Computed values

r²SCAN + transition-state theory with r²SCAN vibrations run on lutetium monosilicide (Cmcm, no. 63), missing Si atom (V_Si) (remark: this method missed its lab check on diffusion in compounds) finished: log10(D_defect,c / cm² s⁻¹) at 300 °C = -9.6
r²SCAN run on Si3Ge:Te (P-4m2, [Te] = 7.5×10²⁰ cm⁻³, 6.25% of Ge sites), ordered alloy, neutral dopants in a periodic supercell, undoped r2SCAN lattice parameters, without SOC (remark: the same calculation in HSE06 missed its lab check; the sampled k-points may miss some valleys) finished: optical mass m_opt with the donors replaced by host atoms and jellium at the same free-electron count = 0.462 m_e, unscreened plasma energy E_p of the undoped host with an equal conduction-electron density on a uniform positive background = 2.12 eV
HISS run on O vacancy with added H near the interface of SiO2 on the polar faces of 4H-SiC, 0.9 Å inside the amorphous SiO2 layer from interface 1, which it forms with the Si face ((0001)) of 4H-SiC (remark: one site in one model; not checked against measurements) finished: E_b(H) at constant q = +1 (vs. free H atom, E_b > 0 means bound) = 4.12 eV, BE vs. free H atom (E_F at 4H-SiC VB edge, positive = bound) = 2.83 eV, H removal energy referenced to the free atom at E_F = (E_c + E_v)/2 of 4H-SiC (positive if bound) = 2.34 eV
r²SCAN run on amorphous 1:1:2 indium-gallium-zinc oxide, O atom (bonded to 1 In, 1 Ga and 2 Zn at 1.91 to 2.15 Å) (the lower in coupling of 2 such), defect-free, melt-quenched sample 4 (remark: such values missed their lab check; a learned potential made the glass) finished: ¹⁷O NMR quadrupolar coupling parameter C_Q = -3.02 MHz, electric-field-gradient (EFG) asymmetry η = 0.52
HSE06+rVV10 on r²SCAN+rVV10 geometries run on isolated Ga atom on defective free-standing ML GaSe (one V_Se, upper face), deposited from above, final relaxed position, 63 atoms in the periodic sheet finished: E_HOMO − E_vac (atom side) = -5.35 eV, E_LUMO vs. vacuum level on the side with the atom = -4.30 eV
LAK on r²SCAN geometries run on amorphous In-Ga-Zn oxide (In:Ga:Zn = 4:2:3), In atom (bonded to 5 O; 3.13 Å from the defect) at an O vacancy holding one H (charge -1; as H on metal; the missing O was bonded to 2 In and 1 Ga; nearest metals In at 1.9 Å, In at 2.1 Å, Ga at 2.9 Å, In at 3.1 Å and Ga at 3.2 Å) (remark: such values missed their lab check, which had only other elements; a learned potential made the glass; it may ionize in a larger cell; metals trap two of the electrons, and in HSE06 such forms are almost never as stable as charge +1; includes a lasting rearrangement of the glass) finished: C_Q(¹¹⁵In) = 190 MHz
r²SCAN run on low-density non-crystalline InGaZnO4 (mass density 5.24 g/cm³), Ga atom (with a share of the trapped electrons; neighbours O at 1.93, 2.02 and 2.05 Å; nearest metal Zn at 2.47 Å; 1.67 Å from the defect) at an O vacancy holding one H (charge -1; as H on metal; the missing O was bonded to 2 Ga and 1 Zn; nearest metals Zn at 1.5 Å, Ga at 1.7 Å, Ga at 2.1 Å, In at 3.3 Å and In at 3.8 Å) (remark: a learned potential made the glass; metals trap two of the electrons, and in HSE06 such forms are almost never as stable as charge +1) finished: gain ΔN_s in sphere-integrated s-state occupation, referenced to the same atom in the defect-free system = 0.24
RPBE run on MnP-type nickel monosilicide, He_i migration, path: the lowest for long-range travel along one line (remark: not checked against measurements) finished: migration energy barrier = 0.86 eV, migration volume (positive if pressure raises the barrier) = 4.6 Å^3, strain derivative of the migration barrier for biaxial strain in the (001) plane (tensile positive) = -19 meV/%, dE_m/dε (uniaxial stress ∥ [100], tensile ε > 0) = -22 meV/%
r²SCAN molecular dynamics run on aluminum nitride (P63mc, no. 186), Al recoil, wurtzite, PKA bonded to 4 N, 192-atom supercell at 0 K, launched away from a bonded neighbor about 3° off that bond axis, 67° from the direction to a bonded neighbor, 72° from the c axis, impact parameter 1.3 Å with the Al atom 4.2 Å ahead, single trajectory at a PKA energy of 29.7 eV finished: kinetic energy of the primary knock-on atom at 37.07 fs = 0.69 eV, kinetic energy of the primary knock-on atom at 54.05 fs = 0.03 eV, kinetic energy of the primary knock-on atom at 81.15 fs = 0.73 eV, kinetic energy of the primary knock-on atom at 120.1 fs = 0.06 eV, kinetic energy of the primary knock-on atom at 180.5 fs = 0.15 eV, kinetic energy of the primary knock-on atom at 271.73 fs = 0.08 eV
r²SCAN run on α-quartz SiO2 (P3221), C on O's site next to N on O's site, charge +1, C1 symmetry, local vibrational mode: the 2nd highest of 2, in a phonon gap (remark: may lie within the host's longitudinal optical band) finished: mode kinetic energy fraction on the defect C = 0.59, mode kinetic energy fraction on the defect N = 0.26, kinetic energy fraction of the mode localized on a Si neighbor at 1.94 Å from the defect C = 0.05, angle between the c axis and the displacement of the defect C atom = 52 deg
rev-vdW-DF2 run on the reaction CH3NH2* → CH3NH* + H* on Si/Ti-terminated C54-TiSi2(131) (axes a < b < c) (remark: not checked against measurements) finished: Δ_rE for separately adsorbed species = 0.11 eV
r²SCAN run on Al0.75Sc0.25N in the NaCl (B1) structure containing 4.17% yttrium on the metal sites, zero pressure, one Al34Sc12Y2N48 SQS (remark: not checked against measurements) finished: lattice constant a = 4.222 Å
rev-vdW-DF2 run on silicon (100)-(2×1) surface with one OH group and one hydrogen atom per dimer and the groups lined up on one side of the row, band of the Si-O stretch of O bonded to Mo and Si (mixed with the Mo-O stretch of O bonded to Mo and Si; bend of OH bonded to Si; one mode per cell) at the reacting site after the step O-H* + MoO2Cl2 → O-MoO2Cl* + HCl, simulation cell of 1.2 nm² (remark: the product may have lower forms) finished: vibrational frequency in the harmonic approximation = 833 1/cm
transition-state theory on optB88-vdW//r²SCAN+rVV10 run on bare copper(111), bis(cyclopentadienyl)ruthenium adsorbed on a full inhibitor layer of pyridine (bound by pyridine → C5H4N* + ½ H2; 4.7 per nm²), less one molecule per cell,, supercell area of 1.48 nm² (remark: not checked against measurements; with estimated vibrations) finished: activation energy for molecular desorption from the Arrhenius equation at 250 °C = 0.69 eV, lg(k_des/s⁻¹), molecular desorption, T = 150 °C = 8.0, lg(k_des/s⁻¹), molecular desorption, T = 250 °C = 9.6, lg(k_des/s⁻¹), molecular desorption, T = 350 °C = 10.7
r²SCAN run on amorphous InGaO_x (In/Ga = 3/1), O atom (bonded to 4 In; 2.94 Å from the defect) at interstitial H (charge -1; as a hydroxyl; nearest metals In at 2.7 Å, In at 2.7 Å, In at 2.7 Å, In at 2.8 Å and In at 2.9 Å) (remark: such values missed their lab check; a learned potential made the glass; it may ionize in a larger cell; metals trap two of the electrons, and in HSE06 such forms are almost never as stable as charge +1) finished: ¹⁷O NMR quadrupolar coupling parameter C_Q = 3.01 MHz, electric-field-gradient (EFG) asymmetry η = 0.33
GGA-PBEsol run on Al-for-Ta substitution in the TaN(001)/a-Al2O3/TaN(001) stack (excess O: 4.8 nm⁻²), topmost electrode plane facing the oxide at interface 1, 5 N + 1 O ligands, N_s = 8.0×10¹³ cm⁻² (remark: one site in one model; not checked against measurements) finished: formation energy at the electrode's Fermi level (against fcc Al and bcc Ta) = -0.12 eV